[r²SCAN] PbIn₂O₄ (C2/m, no. 12): mean density of states in a window of roughly ±0.4 eV centred on EF = 0.144 states/eV per atom
[HSEsol] B2 PdCu (Pm3̄m, no. 221): mean density of states in a window of roughly ±0.4 eV centred on EF = 0.473 states/eV per atom